DFT results

NiW2O7 (nickel tungsten oxide) [Pa-3, #205] was studied in r2SCAN+U+rVV10, where its E_f equals -1.88 eV per atom. Within r²SCAN, MgZn3O4 (magnesium zinc oxide) [I-42m, #121] is found to have an E_f of -1.93 eV per atom.